Calculations on iron-site molybdenum (site 1 of 2) in MnFe4Ni15 (P4/mmm) (25% Mo) with r²SCAN+rVV10 yield a density of electronic states g(E) within roughly 0.4 eV on either side of the Fermi level of 0.643 states/eV per atom, an electron spin polarization in an energy window around E_F of -31.69 %, a net μ_spin per cell of 22.27 μ_B and a largest single-site spin moment (m_max) of 3.758 μ_B.
Calculations on a (010)-oriented surface of Mn2TiSe4 (Cm) (7.0 Å film) with hybrid DFT (HSE06) yield an ionization potential of 5.8 eV.
With r²SCAN+rVV10, we obtain for platinum-site cobalt (next to 4 Mg and 8 Pt) in MgPt6Bi (P4/mmm) (1 in 24) a density of electronic states g(E) within roughly 0.4 eV on either side of the Fermi level of 0.410 states/eV per atom, an electron spin polarization in an energy window around E_F of -4.12 %, a net μ_spin per cell of 3.372 μ_B and a largest single-site spin moment (m_max) of 2.208 μ_B.
With DFT (PBEsol), we obtain for MgHg2Te3 (Cmc2_1) (remark: without LO-TO splitting) a highest Γ-point phonon frequency of 245 1/cm.
Calculations on a neutral oxygen vacancy (next to 1 Ni and 1 Sb) in Ba3NiSb2O9 (P-3m1) (30-atom cell) with DFT (PBEsol) (remark: doubtful: the moment doesn't fit the electron count, so bands are partly filled on this k-mesh) yield a density of electronic states g(E) within roughly 0.4 eV on either side of the Fermi level of 0.184 states/eV per atom, an electron spin polarization in an energy window around E_F of -46.76 %, a net μ_spin per cell of 3.308 μ_B and a largest single-site spin moment (m_max) of 1.533 μ_B.
With DFT (r2SCAN), we obtain for a (010)-oriented surface of YbPtGe (Pnma) (6.5 Å film) (remark: doubtful) a density of electronic states g(E) within roughly 0.2 eV on either side of the Fermi level of 2.076 states/eV per atom.
With MACE-MPA-0 (machine-learned potential), we obtain for LaPd2Au (Pmma) an E_form of -0.8 eV/atom.
With DD-r²SCANH, we obtain for CdZn3STe3 (Pm) a theoretical largest energy gap near the Fermi level of 2.097 eV and a theoretical occupied-unoccupied gap of 2.097 eV.
Calculations on molybdenum-site germanium in 2H-molybdenum ditelluride (P6_3/mmc) (1 in 8) with PET-OMat-S (machine-learned potential) (remark: doubtful: it includes the strain energy of another functional's geometry) yield a substitutional energy of 2.8 eV.
With MS1, we obtain for copper-site nickel in chalcopyrite copper indium diselenide (I-42d) (25% Ni) a theoretical occupied-unoccupied gap of 0.000 eV.
With vdW-DF-cx, we obtain for VIr3In2 (P4/mmm) (remark: doubtful: it includes the strain energy of another functional's geometry) an E_form of -0.2 eV/atom.
With DFT (PBEsol), we obtain for a (110)-oriented surface of orthorhombic barium vanadium sulfide (23.0 Å film) an E_vac − E_F of 3.4 eV.
With DFT (PBEsol), we obtain for a (110)-oriented surface of BaCa3Se4 (P4/mmm) (9.2 Å film) an ionization potential of 4.3 eV.
With r²SCAN+rVV10, we obtain for copper at a substitutional site in trigonal selenium (11.1% Cu) a unit cell dimension c of 4.865 Å, an average bond length at the dopant site (2 nearest neighbors) of 2.402 Å and a relative variation of the volume per atom of -11.81 %.
With DFT (r2SCAN), we obtain for Sc3C (R-3m) a unit cell dimension a of 3.318 Å and a unit cell dimension c of 24.93 Å.
Calculations on a (100)-oriented surface of SrYSe2F (P4/nmm) (4.1 Å film) with DFT (r2SCAN) yield a CBM depth below vacuum of 3.5 eV.
With DFT (PBEsol), we obtain for Zr2Sn (I4/mmm) an E_form of -0.5 eV/atom.
Calculations on Sn substituting for S in famatinite Cu3SbS4 (I-42m) (6.25% Sn) with DFT (PBEsol) yield a unit cell dimension a of 5.355 Å, a unit cell dimension c of 10.73 Å, an average bond length at the dopant site (4 nearest neighbors) of 2.683 Å and a relative variation of the volume per atom of 1.206 %.
With DFT (r2SCAN), we obtain for MgYCoCu3 (R3m) a theoretical density of 6.760 g cm⁻³, a mean distance to the closest neighbouring atom of 2.627 Å, a unit cell dimension a of 4.985 Å, a unit cell dimension c of 12.43 Å, an average distance from Cu to its 6 nearest neighbors of 2.502 Å and an average distance from Co to its 6 nearest neighbors of 2.522 Å.
With DFT (PBEsol), we obtain for gallium-site aluminum in Sc4RhPd2Ga (R-3m) (1 in 4) a substitutional energy of 0.5 eV.
Calculations on titanium-site scandium in TiCo2Pt (P4_2/mmc) (1 in 8) with DFT (PBEsol) yield a unit cell dimension a of 3.682 Å, a unit cell dimension c of 7.407 Å, an average bond length at the dopant site (12 nearest neighbors) of 2.655 Å and a relative variation of the volume per atom of 1.134 %.
With DFT (PBEsol), we obtain for iridium-site arsenic in IrAl3 (P6_3/mmc) (12.5% As) a density of electronic states g(E) within roughly 0.4 eV on either side of the Fermi level of 0.261 states/eV per atom.
With WC, we obtain for Ti2Pt12ZnGa (I4/mmm) a density of electronic states g(E) within roughly 0.4 eV on either side of the Fermi level of 0.550 states/eV per atom.
Calculations on LaPt2ZnSi (P4/nmm) with hybrid DFT (HSE06) yield a density of electronic states g(E) within roughly 0.4 eV on either side of the Fermi level of 0.544 states/eV per atom.